Formula & Method & Remark & Result \\
\hline
Pm-3m VIr3(111) on P6/mmm ThIr5(0001) & r²SCAN+rVV10 & - & work of interfacial separation 5.63 J/m2; minimum interfacial distance 2.65 Å; ΔΦ (VIr3 relative to ThIr5) 0.07 eV \\
Si0.6Al0.4O1.54N0.17/4H-SiC gate stack & r²SCAN with hybrid band edges & a learned potential made the glass; this method failed a lab check: barrier for electrons & E_c(Si0.6Al0.4O1.54N0.17) - E_c(4H-SiC) 2.102 eV \\